trigonal ordered In0.5Ga0.5Sb (11-20) (space group P3m1, #156), 6.7 Å film
functional: r²SCAN
ionization potential: 5.09 eV